bismuth tin telluride Bi2Sn3Te6 (R-3m) / r2SCAN+rVV10 / monolayer electron affinity: 4.24 eV / monolayer thickness t (top to bottom atomic plane): 18.54 Å / strain ε of the layer when freed from the bulk: -0.3 % / bulk interlayer spacing: 21.40 Å / shortest distance between atoms in adjacent layers: 3.87 Å
niobium molybdenum sulfide NbMoS4 (Cmm2) / r2SCAN+rVV10 / monolayer electron affinity: 6.08 eV / monolayer thickness t (top to bottom atomic plane): 3.13 Å / bulk interlayer spacing: 6.15 Å / shortest distance between atoms in adjacent layers: 3.43 Å